Computed values

Formula & Space group & Case & Functional & Remark & Surface energy [J/m2] \\
\hline
Hf$_{2}$Mo$_{3}$Si$_{4}$(010) surface & #14 & film thickness 13.4 Å & HSEsol & doubtful: it includes the strain energy of another functional's geometry & 2.6 \\
Rh$_{2}$Cu$_{2}$Zn$_{3}$(0001) surface & #166 & film thickness 6.0 Å & MACE-MPA-0 (machine-learned potential) & - & 1.3 \\
HfCoSi3 & Cmmm & (100) surface, 7.6 Å film & vdW-DF-cx & doubtful: it includes the strain energy of another functional's geometry & 2.2 \\
Pd$_{5}$In$_{2}$Ge(100) surface & #55 & film thickness 8.4 Å & rev-vdW-DF2 & doubtful: it includes the strain energy of another functional's geometry & 1.2 \\
Cd2Zn3STe4 & R3m & (11-20) surface, 4.3 Å film & r²SCAN & - & 0.2 \\
CsTiTe$_{2}$(001) surface & #15 & film thickness 11.8 Å & PET-OMat-S+D3(BJ) (machine-learned potential) & - & 0.6 \\
Pt$_{2}$B(10$\bar{1}$1) surface & #194 & film thickness 7.3 Å & HSE06 & doubtful: it includes the strain energy of another functional's geometry & 1.2 \\
TaNi5 & Cmmm & (100) surface, 5.4 Å film & EAM (force field) & - & 2.0 \\
YNi$_{4}$GaAl$_{2}$(11$\bar{2}$0) surface & #166 & film thickness 10.0 Å & r²SCAN & - & 1.7 \\
platinum(II,IV) oxide(111) surface & #223 & film thickness 4.8 Å & PBEsol & - & 1.8 \\
calcium tungstate(010) surface & #13 & film thickness 5.8 Å & revTPSS & doubtful: it includes the strain energy of another functional's geometry & 0.3 \\
Sr$_{4}$Mg$_{3}$(101) surface & #139 & film thickness 8.1 Å & PBEsol & - & 0.5 \\